DFT results

rev-vdW-DF2 run on Al(CH3)2Cl* dissociation to Al(CH3)2* + Cl* over Al-precovered, Al-terminated Al3Ta(110) (17.2 adatoms/nm²), 1.4 nm² surface supercell (remark: this method puts whole depositions too far uphill) finished: ΔE_rxn (species adsorbed separately) = -0.02 eV
r2SCAN+rVV10//rev-vdW-DF2 run on reaction Co(iPr-dad)* → Co* + iPr-dad* on Co/Si-terminated CoSi2(110), iPr-dad: 1,4-diisopropyl-1,4-diazabutadiene (remark: this method puts whole depositions too far uphill) finished: ΔE_rxn (species adsorbed separately) = -0.36 eV
r2SCAN+rVV10 run on borophosphosilicate glass (Si28B6P4O75, B:P:Si = 3:2:14), reaction P=O + HCl → P(Cl)-OH of one molecule with one P=O bond, for one 1.45 Å bond taken as typical, with the attacked P fourfold coordinated by O at 1.45, 1.57, 1.57 and 1.58 Å and the doubly bonded O 1-fold coordinated by P (remark: this method missed its lab check on reaction energies; the glass is a bond-switching model) finished: ΔE_r with respect to the isolated gas molecule and the empty glass host (exothermic if < 0) = 0.77 eV
r2SCAN+rVV10//rev-vdW-DF2 run on reaction Ir(MeCp)* + O* → Ir* + cyclo[C(CH3)CH(O)CHCHCH]* on Ir(100) (remark: this method puts whole depositions too far uphill) finished: ΔE_rxn (species adsorbed separately) = 0.69 eV
PBE0-D3(BJ) on r2SCAN+rVV10 geometries run on LaAlO3 glass, reaction Al-O + HF → Al-F + H-O of one molecule with one Al-O bond, single site picked for low TS energy, d(Al–O) = 1.76 Å, attacked Al coordination 4 O, leaving O coordination 1 Al + 3 La, angles to the bond at that O = 84°, 123°, 131° (remark: the same calculation in r2SCAN+rVV10 missed its lab check on reaction energies; a learned potential made the glass; other bonds change too; the search is unsure in glasses with a metal; the molecule falls apart with no barrier; the attacked bond doesn't fully break) finished: ΔE_r with respect to the isolated gas molecule and the empty glass host (exothermic if < 0) = -1.86 eV
RPBE//rev-vdW-DF2 run on the reaction SiH2Cl2* → SiH2Cl* + Cl* on Ni/Si-terminated NiSi(111) precovered with 1.9 Me-amd per nm², 1.54 nm² cell, Me-amd: N,N'-dimethylacetamidinate (remark: not checked against measurements; an adsorbed state may be short-lived; the layer rearranges into a higher form than its reference, and a lower one may exist; the search may have missed a lower arrangement of the layer) finished: ΔE_rxn (species adsorbed separately) = -1.83 eV
rev-vdW-DF2 run on reaction AlCpI2* → AlI2* + (Cp)* on Al/Cu-terminated θ-CuAl2(101) (remark: this method puts whole depositions too far uphill) finished: ΔE_rxn (species adsorbed separately) = 0.25 eV
rev-vdW-DF2 run on the reaction SiH2I2* → SiHI2* + H* on Co/Si-terminated CoSi(100) precovered with 5.1 I per nm², 1.17 nm² cell (remark: not checked against measurements; it may split as it lands; the layer rearranges into a higher form than its reference, and a lower one may exist; the search may have missed a lower arrangement of the layer) finished: ΔE_rxn (species adsorbed separately) = 0.11 eV
rev-vdW-DF2 run on transfer of a cyclo[CCHCHCHCH] ligand from Ni(cyclo[CCHCHCHCH])(CH2CHCH2)* to the Al-terminated NiAl(100) surface, leaving Ni(CH2CHCH2)* (remark: this method puts whole depositions too far uphill; an adsorbate's ring lies on the surface, and has nearly left its metal) finished: ΔE_rxn (species adsorbed separately) = -0.47 eV
rev-vdW-DF2 run on reaction Cu(cyclo[CH2CH2CHCHCH2CHCHCH])(hfac)* → Cu(hfac)* + cyclo[CH2CH2CHCHCH2CHCHCH]* on Al/Cu-terminated η2-CuAl(001) (axes b < c < a), hfac: hexafluoroacetylacetonate (remark: this method puts whole depositions too far uphill; close to its periodic image, so may depend on the cell's size) finished: ΔE_rxn (species adsorbed separately) = -0.20 eV
HSE06-D3(BJ)//r2SCAN+rVV10 run on otherwise clean GaAs(110) surface, reaction H* + H* → H2(g) (recombinative desorption) at two top atoms that face each other across a trough (Ga-H and As-H), surface cell area 1.35 nm² (remark: not checked against measurements) finished: ΔE_rxn (separated products) = -0.18 eV, ΔE_rxn (adsorbed products, before desorption) = -0.29 eV, desorption energy of the gas-phase product = 0.11 eV
r2SCAN on r2SCAN+rVV10 geometries run on Ta2O5 glass, reaction Ta-O + H2S → Ta-SH + H-O of one molecule with one Ta-O bond, for cleavage of one 2.01 Å bond selected for a low transition-state energy, where the attacked Ta has 5 O neighbors and the departing O has 3 Ta neighbors, with angles of 100° and 141° to the bond at that O (remark: the same calculation in r2SCAN+rVV10 missed its lab check on reaction energies; a learned potential made the glass; the search is unsure in glasses with a metal; the attacked bond doesn't fully break; the product is barely a minimum) finished: ΔE_r with respect to the isolated gas molecule and the empty glass host (exothermic if < 0) = 1.14 eV
optB88-vdW//rev-vdW-DF2 run on dissociation of adsorbed SiF3CH3 into SiF2CH3* and F* on Si-terminated Mo5Si3(110) (remark: not checked against measurements) finished: ΔE_rxn (species adsorbed separately) = -0.12 eV
HSE06-D3(BJ)//r2SCAN+rVV10 run on dimer-reconstructed Ge(100)-(2×1) surface with each dimer atom capped by one Cl, etch step Br(g) → Br (on the site's own Ge), with none of the surface's bonds parted (the first reaction of Br• near the Ge-Ge dimer bond of (*Ge)2(*GeCl)GeCl), surface unit cell of 1.28 nm² (remark: not checked against measurements; its electronic state is in doubt; without the halogen atom's spin-orbit coupling) finished: ΔE from the separated reactants to the product = -0.79 eV
r2SCAN+rVV10//rev-vdW-DF2 run on scission of surface-bound SiI3N(CH3)2 into surface-bound N(CH3)2 and SiI3 on the Si/Ti termination of Ti5Si3(0001) (remark: not checked against measurements; run without spin, with rev-vdW-DF2's change with spin added; the program warned about an electronic state) finished: ΔE_rxn (species adsorbed separately) = -2.79 eV
rev-vdW-DF2 run on *CH3NCH2 → *CH3NCH + *H over Ni(111) (remark: not checked against measurements) finished: ΔE_rxn (species adsorbed separately) = -0.47 eV
optB88-vdW//rev-vdW-DF2 run on surface reaction CH3OH_ads → CH3O_ads + H_ads on Mo(321) with 2.7 × 10¹⁴ cm⁻² of preadsorbed CH2CHCH2, 1.11 nm² surface supercell (remark: not checked against measurements; the layer rearranges into a higher form than its reference, and a lower one may exist) finished: ΔE_rxn (species adsorbed separately) = -1.70 eV
RPBE//rev-vdW-DF2 run on N2H4* → 2 NH2* on F-precovered Rh(111) (11.9 F/nm²), cell cross-section 1.01 nm^2 (remark: not checked against measurements; the layer rearranges into a higher form than its reference, and a lower one may exist) finished: ΔE_rxn (species adsorbed separately) = 1.05 eV
optB88-vdW//rev-vdW-DF2 run on reaction Si2H6* → 2 SiH3* on Si-terminated IrSi(011) (axes b < a < c) precovered with 7.6 Si per nm², 1.57 nm² surface supercell (remark: not checked against measurements) finished: ΔE_rxn (species adsorbed separately) = -1.06 eV
ωB97M-V//r2SCAN+rVV10 run on α-Al2O3(0001) slab with a fluorinated surface holding 15.3 F per nm², ligand transfer F* + BI3 → I* + BFI2, which hands I to a top Al atom (originally bonded to 3 O and 3 F), surface unit cell of 1.37 nm² (remark: not checked against measurements; a surface atom is also pulled from its site) finished: reaction energy with products still adsorbed, relative to the separated reactants = 1.49 eV
r2SCAN on r2SCAN+rVV10 geometries run on amorphous hydrogenated silicon carbonitride (a-SiCN:H) containing 21 at.% hydrogen (Si46N32C26H28 model), reaction Si-H + HBr → Si-Br + H2 of one molecule with one Si-H bond, one representative site, reacting bond 1.5 Å, attacked Si coordinated by H (1.50 Å) and 3 C (1.78, 1.82, 1.97 Å), leaving H by 1 Si (remark: the same calculation in r2SCAN+rVV10 missed its lab check on reaction energies; the glass is a bond-switching model; this glass's gap and easiest reactions may be those of defects) finished: ΔE_r (free gas + empty glass → reacted glass + free gaseous byproduct, < 0 if favorable) = -0.64 eV
rev-vdW-DF2//r2SCAN+rVV10 run on clean Si(001)-(2×1) apart from the reaction site, reaction SnH3* → SnH2* + H* (decomposition of an adsorbed fragment; the group's H moves to a surface Si atom that is three or more bonds from its site, and its Sn atom bonds to a surface Si atom that is two bonds from its site) at the two atoms of one dimer (Si-SnH3 and Si-H), surface cell area 2.36 nm² (remark: not checked against measurements) finished: ΔE_r (product at best site found) = -1.27 eV
optB88-vdW//rev-vdW-DF2 run on the reaction Co(acac)3* → Co(acac)2* + acac* on Al/Co-terminated CoAl(110), acac: acetylacetonate (remark: this method puts whole depositions too far uphill; the program warned about an electronic state) finished: ΔE_rxn (species adsorbed separately) = -1.80 eV
RPBE//rev-vdW-DF2 run on reaction H2O* + O* → 2 OH* on Si-terminated TaSi2(10-12) precovered with 11.8 O per nm², 1.53 nm² surface supercell (remark: not checked against measurements; the surface itself rearranges; the layer rearranges into a lower form than its reference; the layer has a lower arrangement that the search missed) finished: ΔE_rxn (species adsorbed separately) = -1.65 eV
r2SCAN+rVV10 run on otherwise clean InAs(110) surface, reaction PH2* → PH* + H* (decomposition of an adsorbed fragment; the group's H moves to a surface As atom that is three or more bonds from its site) at two bonded surface atoms (In-PH2 and As-H), surface cell area 1.57 nm² (remark: not checked against measurements; the surface rearranged as it relaxed) finished: ΔE_rxn = 1.18 eV
r2SCAN+rVV10 run on clean (111) surface of Pt, reaction WCl4* → WCl3* + Cl* (further dissociation; following WCl5 → WCl4* + Cl*; the grafted W is bonded to three Pt of the surface), surface cell area 1.07 nm² (remark: not checked against measurements; its electronic state is in doubt) finished: ΔE_rxn = -0.08 eV
r2SCAN on r2SCAN+rVV10 geometries run on ZnSnO3 glass, reaction Zn-O + NH3 → Zn-NH2 + H-O of one molecule with one Zn-O bond, lowest among the bonds of this kind examined (remark: the same calculation in r2SCAN+rVV10 missed its lab check on reaction energies; a learned potential made the glass; the search is unsure in glasses with a metal; the attacked bond doesn't fully break; includes a lasting rearrangement of the glass) finished: ΔE_r with respect to the isolated gas molecule and the empty glass host (exothermic if < 0) = 0.54 eV
RPBE//r2SCAN+rVV10 run on otherwise Cl-passivated Ge(001)-2×1 surface, reaction CH3* + H* → CH4(g) (recombinative desorption) at the two atoms of one dimer (Ge-CH3 and Sn-H), surface cell area 2.56 nm² (remark: not checked against measurements; the surface rearranged as it relaxed) finished: ΔE_rxn (separated products) = -0.08 eV, ΔE_rxn (adsorbed products, before desorption) = 0.04 eV, desorption energy of the gas-phase product = -0.12 eV
RPBE//r2SCAN+rVV10 run on α-cristobalite SiO2(101) surface with a single-silanol density of 4.9 nm⁻², reaction O-La(iPrCp)2* + O3 → O-La(iPrCp)(iPrCpO3)* (oxidant's insertion; following O-H* + La(iPrCp)3 → O-La(iPrCp)2* + iPrCpH; the grafted La is bonded to two O and two OH of the surface), surface cell area 1.63 nm² (remark: not checked against measurements; other bonds change too; the reference surface relaxed to a lower form) finished: ΔE_rxn from the separated reactants to the product = -1.74 eV
r2SCAN+rVV10 run on H-terminated Si(110) except at the reaction site, reaction F* + H* → HF(g) (recombinative desorption) at two top atoms that face each other across a trough (Si-F and Ge-H), surface cell area 1.25 nm² (remark: not checked against measurements) finished: ΔE_rxn (separated products) = 3.04 eV, ΔE_rxn (adsorbed products, before desorption) = 2.81 eV, desorption energy of the gas-phase product = 0.22 eV
r2SCAN+rVV10//rev-vdW-DF2 run on CH3CH2OH* → CH3CH2O* + H* on Ru(0001) with 1.9 chd per nm², 1.59 nm² cell, chd: 1,3-cyclohexadiene (remark: not checked against measurements) finished: ΔE_rxn (species adsorbed separately) = -0.91 eV
rev-vdW-DF2 run on SiH2I2(ads) → SiH2I(ads) + I(ads) on tetragonal WSi2(112) (Si termination, Si precoverage 14.5 nm⁻²), 1.24 nm² surface supercell (remark: not checked against measurements; the surface itself rearranges; the layer rearranges into a lower form than its reference; an adsorbed state may be short-lived; the search may have missed a lower arrangement of the layer) finished: ΔE_rxn (species adsorbed separately) = -1.28 eV